Crystal  Symmetry  Theory  Density [g/cm³]  Cohesive energy [eV/atom]  States at Fermi level [per eV per atom]
rock-salt ZrSe  Fm-3m  DFT (r2SCAN)  6.89  5.27  0.77